{"formula": "2H-SnS2", "sg": "P-3m1", "case": "Te substituting for Sn, 1 in 9", "xc": "r²SCAN+rVV10", "lattice constant a [Å]": 3.675, "lattice constant c [Å]": 5.981, "mean distance from the doped site to its 6 nearest neighbours [Å]": 2.661, "change in volume per atom [%]": 1.047}
{"formula": "Y3AgZn2", "sg": "P4/mmm", "case": "(101) surface, 10.1 Å film", "xc": "HISS", "remark": "doubtful: it includes the strain energy of another functional's geometry", "surface energy [J/m2]": 1.40}
{"formula": "V7Co6", "sg": "R-3m, No. 166", "xc": "r2SCAN", "lattice constant a [Å]": 4.680, "lattice constant c [Å]": 23.98, "density [g/cm³]": 7.777, "mean distance to the nearest neighbour [Å]": 2.350, "shortest distance between two atoms [Å]": 2.265}
{"formula": "SrSc2In3", "sg": "P4/mmm", "case": "(101) surface, 13.8 Å film", "xc": "r2SCAN", "work function [eV]": 3.37}
{"formula": "Hf2NiCu3Al2", "sg": "P3m1", "case": "W substituting for Hf (14-fold site), 1 in 8", "xc": "optB88-vdW", "remark": "doubtful: it includes the strain energy of another functional's geometry", "substitution energy [eV]": 2.22}
{"formula": "WPt3", "sg": "P63/mmc, No. 194", "case": "substitutional niobium on the tungsten site (Nb_{W}), sublattice concentration 1/6", "xc": "HSE06", "density of states within about 0.4 eV of the Fermi level [states/eV per atom]": 0.390}
{"formula": "CaAg2SnS4", "sg": "I-42m, No. 121", "xc": "PBEsol", "lowest optical phonon at the zone centre (negative if imaginary) [cm⁻¹]": 33.79}
{"formula": "Ta3Ag2", "sg": "I4/mmm", "xc": "EAM (force field)", "remark": "doubtful: it relaxed to a cell whose proportions differ from the given one's by over 8%", "bulk modulus [GPa]": 139}
{"formula": "La5CS4", "sg": "I4/m, No. 87", "xc": "PBEsol", "lowest optical phonon at the zone centre (negative if imaginary) [cm⁻¹]": 43.64}
{"formula": "RbKN6", "sg": "I422", "xc": "HSE06", "calculated band gap [eV]": 5.51}
{"formula": "HfAgCu", "sg": "P4/mmm, No. 123", "xc": "HSE06", "calculated band gap [eV]": 0.00}
{"formula": "W2Mo3S10", "sg": "Cm, No. 8", "xc": "r²SCAN+rVV10", "volume [Å³/atom]": 18.1}
{"formula": "PdAu4Ag4", "sg": "I4/mmm, No. 139", "case": "(100) face, 8.6 Å thick film", "xc": "r²SCAN+SOC", "remark": "doubtful: it includes the strain energy of another functional's geometry", "surface energy [J/m2]": 1.24}
{"formula": "CuAuO2", "sg": "P63/mmc", "case": "(10-10) surface, 10.3 Å film", "xc": "PBEsol", "density of states within about 0.2 eV of the Fermi level [states/eV per atom]": 0.601, "largest spin moment on one atom [μB]": 0.000}
{"formula": "BeHg3S4", "sg": "I-42m, No. 121", "case": "(100) face, 14.0 Å thick film", "xc": "WC", "calculated smallest direct gap [eV]": 0.582}
{"formula": "SrZnSb2", "sg": "P4/nmm, No. 129", "xc": "r2SCAN", "remark": "doubtful", "density of states within about 0.4 eV of the Fermi level [states/eV per atom]": 0.136}
{"formula": "Ca2ZnNSb", "sg": "P21/m, No. 11", "xc": "HSEsol", "mean electron mass [m_e]": 0.61}
{"formula": "SrRh2O6", "sg": "P-31m", "xc": "MACE-MPA-0 (machine-learned potential)", "lowest optical phonon at the zone centre (negative if imaginary) [cm⁻¹]": 90.66}
{"formula": "Y3Sc3RhPb2", "sg": "P-62m, No. 189", "xc": "PET-OMAD-S (machine-learned potential)", "volume [Å³/atom]": 24.7}
{"formula": "ScPdP", "sg": "P-62m, No. 189", "case": "(10-10) face, 5.7 Å thick film", "xc": "r²SCAN+SOC", "remark": "doubtful: it includes the strain energy of another functional's geometry", "surface energy [J/m2]": 1.77}
{"formula": "WRu5Al4", "sg": "P4/mmm", "xc": "MACE-MPA-0 (machine-learned potential)", "bulk modulus [GPa]": 219}
{"formula": "Mg2PtSn", "sg": "P4/mmm, No. 123", "xc": "vdW-DF2", "energy of formation [eV/atom]": -0.52}
{"formula": "orthorhombic EuI2", "sg": "Pbca, No. 61", "xc": "r2SCAN", "largest spin moment on one atom [μB]": 6.612}
{"formula": "Hf3NbTi2C6", "sg": "C2/m, No. 12", "case": "neutral hafnium-on-titanium antisite (Hf_{Ti}), 24-atom supercell, referenced to the pure elements", "xc": "r²SCAN+SOC", "remark": "doubtful: it includes the strain energy of another functional's geometry", "defect formation energy [eV]": -0.17}
{"formula": "Cr4AuGeC2", "sg": "P-6m2, No. 187", "case": "substitutional molybdenum on the chromium site (Mo_{Cr}) (site 2 of 2), sublattice concentration 1/16", "xc": "PBEsol", "substitution energy [eV]": 0.11}
{"formula": "NbMo", "sg": "Pm-3m, No. 221", "xc": "PET-OMAD-S (machine-learned potential)", "longitudinal speed of sound in a polycrystal [km/s]": 5.365, "transverse speed of sound in a polycrystal [km/s]": 2.429, "elastic Debye temperature [K]": 321.7, "measured": "Nb0.5Mo0.5 (alloy, bcc, Im-3m): Debye temperature = 380 K (calorimetric)"}
{"formula": "TaNb3O10", "sg": "P1", "case": "S substituting for O (site 2 of 10), 1 in 20", "xc": "MS-PBEl", "remark": "doubtful: it includes the strain energy of another functional's geometry", "substitution energy [eV]": 4.06}
{"formula": "Ti4NbGa3", "sg": "I4/mcm, No. 140", "case": "(101) face, 6.7 Å thick film", "xc": "PBEsol", "work function [eV]": 3.90}
{"formula": "PdSnF6", "sg": "P-31c, No. 163", "case": "substitutional bismuth on the palladium site (Bi_{Pd}), doped with 25% bismuth", "xc": "r2SCAN", "remark": "doubtful: the average over energy may be far from the value at the Fermi level itself, and can even change the other way", "density of states within about 0.4 eV of the Fermi level [states/eV per atom]": 0.485}
{"formula": "ZrTi2SnSe8", "case": "2D form", "xc": "mTASK", "ionization energy [eV]": 5.89}
{"formula": "Mg2VRh5B2", "sg": "P4/mbm, No. 127", "case": "neutral rhodium vacancy (Vac_{Rh}) (14-fold site), simulation box of 40 atoms", "xc": "r2SCAN", "remark": "doubtful: a label or description may not fit the structure that was computed", "density of states within about 0.4 eV of the Fermi level [states/eV per atom]": 0.361, "spin polarisation near the Fermi level [%]": 27.19, "net spin moment of the cell [μB]": 3.622, "largest spin moment on one atom [μB]": 1.129}
{"formula": "CuC4N2H4Cl2", "case": "Zn substituting for Cu in a sheet, 1 in 4", "xc": "PBEsol", "ionization energy [eV]": 5.40}